According to hybrid DFT (HSE06), AgHg₂InBr₄ (space group P1, no. 1) has a theoretical least direct gap of 1.51 eV, a theoretical band gap with spin-orbit coupling of 1.42 eV and a theoretical least direct gap with spin-orbit coupling of 1.46 eV.

At the r2SCAN+rVV10 level, CuNi(CN)4 (space group Cmcm) shows a mean Bader charge (Cu) of 1.27 e, a mean Bader charge (Ni) of 0.82 e, a mean Bader charge (C) of 0.91 e and a mean Bader charge (N) of -1.43 e.

According to r2SCAN+rVV10, Yb₂PI (space group R3̄m, no. 166) has a band centre from the Fermi level (filled shells, I 5p) of -5.57 eV.

At the DFT (r2SCAN) level, Fr₂TaF₇ (space group C2/c, no. 15) shows an electrons per atom (filled shells, Ta 5d) of 2.0, a band centre from the valence band top (filled shells, Ta 5d) of -3.48 eV, an electrons per atom (filled shells, F 2p) of 5.6 and a band centre from the valence band top (filled shells, F 2p) of -1.77 eV.

According to DFT (r2SCAN), Am₃CmZr₄O₁₄ (space group R3̄m, no. 166) has a sizes of spin moments (with spin-orbit coupling, Am) of 5.23 μB, a sizes of spin moments (with spin-orbit coupling, Cm) of 6.20 μB and a net spin moment (with spin-orbit coupling) of 10.68 μB per formula unit.

According to DFT (r2SCAN), K₂SrCaF₆ (space group P2₁/c, no. 14) has a field gradient Vzz (K) of -1.39 ×10²¹ V/m², a field gradient's asymmetry (K) of 0.56, a quadrupole coupling size (K) of 2.03 MHz, a highest NQR line (K) of 1.07 MHz, a field gradient Vzz (Sr) of 1.81 ×10²¹ V/m² and a field gradient's asymmetry (Sr) of 0.46.

At the DFT (r2SCAN) level, CaY₂Cu₉ (space group R3̄m, no. 166) shows a states at the Fermi level of 0.57 per eV per atom.

At the DFT (r2SCAN) level, Y₂Pt₃ZnGe₄ (space group P4̄m2, no. 115) shows an interband ε2 (3 eV) of 13 and an interband ε2 (5 eV) of 8.4.

At the DFT (r2SCAN) level, RbPO₂F₂ (space group Pnma, no. 62) shows a formation energy of -2.71 eV per atom.

At the r2SCAN+rVV10 level, Ba2IrS (space group P21/m) shows an electrons per atom (filled shells, Ba 5p) of 6.0, a band centre from the Fermi level (filled shells, Ba 5p) of -13.83 eV, an electrons per atom (filled shells, Ir 5d) of 8.3, a band centre from the Fermi level (filled shells, Ir 5d) of -2.43 eV, an electrons per atom (filled shells, S 3p) of 5.4 and a band centre from the Fermi level (filled shells, S 3p) of -3.16 eV.

At the DFT (r2SCAN) level, Hf₅BN₄ (space group I4/m, no. 87) shows a field gradient Vzz (B) of 0.41 ×10²¹ V/m², a field gradient's asymmetry (B) of 0.00, a quadrupole coupling size (B) of 0.404 MHz, a highest NQR line (B) of 0.202 MHz, a field gradient Vzz (N) of 0.61 ×10²¹ V/m² and a field gradient's asymmetry (N) of 0.34.

According to DFT (r2SCAN), Sc₃Ni₂Au (space group P4/mmm, no. 123) has a formation energy of -0.59 eV per atom.

At the DFT (r2SCAN) level, Ca₃La (space group P4/nmm, no. 129) shows a log moment slope with log volume of 1.76 and a hydrostatic bulk modulus of 18.9 GPa.

At the GW (G0W0@r2SCAN) level, Bi₂GeO₅ (space group Cmc2₁, no. 36) shows a theoretical least direct gap of 4.26 eV, a quasiparticle weight at valence top of 0.77, a quasiparticle weight at conduction bottom of 0.83, a theoretical band gap with spin-orbit coupling of 3.89 eV and a theoretical least direct gap with spin-orbit coupling of 4.05 eV. In the lab, Bi2GeO5 (orthorhombic, Cmc21) shows an optical gap of 3.35 eV (powder, nanostructure, from absorption edge near 370 nm, nanosheet microflowers, UV-vis diffuse reflectance).

At the hybrid DFT (HSE06) level, RaN (space group C2/m, no. 12) shows a theoretical band gap of 0.86 eV.

According to DFT (r2SCAN), α-MnSe has an electrons per atom (filled shells, Mn 3d) of 5.3, a band centre from the valence band top (filled shells, Mn 3d) of -3.13 eV, an electrons per atom (filled shells, Se 4p) of 5.1 and a band centre from the valence band top (filled shells, Se 4p) of -3.24 eV.